{"formula": "GePBr", "sg": "P63mc", "xc": "r2SCAN+D3(BJ)", "cell volume per atom [Å³ per atom]": 23}